First-principles data

| Crystal | Space group | Case | Functional | Remark | Result |
|---|---|---|---|---|---|
| glassy InGaZnO4 | - | Zn atom (bonded to 4 O at 1.87 to 2.19 Å) (the higher in coupling of 2 such), defect-free, quenched sample 2 | LAK on r2SCAN geometries | such values missed their lab check; a learned potential made the glass | ⁶⁷Zn NMR quadrupolar coupling parameter C_Q 34.1 MHz |
| the reaction Me-amd* + NH3* → HMe-amd* + NH2* on Ru(0001) | - | HMe-amd: N,N'-dimethylacetamidine, Me-amd: N,N'-dimethylacetamidinate | RPBE//rev-vdW-DF2 | not checked against measurements | reaction energy with each species adsorbed separately 0.41 eV |
| α-quartz SiO2 | P3221 | S on O's site next to a vacancy of Si, charge +2, atom: S with 3 O at 1.54 to 1.57 Å, part of the defect | r2SCAN | - | ground-state Bader charge of S 2.57 e |